DFT results

hexagonal germanium oxide, B substituting for Ge (B<sub>Ge</sub>), charge 0, spin 1/2, about C1 symmetry
functional: PBEsol on HSE06 geometries
total boron spin population: 0.00 electrons
total germanium spin population: -0.01 electrons
total oxygen spin population: 1.01 electrons

O-site N in amorphous In-Ga mixed oxide ([In]:[Ga] = 1:5), at an O site originally bonded to Ga at 1.89 Å, Ga at 1.93 Å, Ga at 2.06 Å, Ga at 2.28 Å, Fermi level at the conduction band minimum, against ½N2 and ½O2
functional: HSE06 (relaxed in HSE06)
remark: a learned potential made the glass; not checked against measurements, and a related check on crystals missed; one site in one model; includes a lasting rearrangement of the glass
energy required to form the defect in charge state +1: 6.54 eV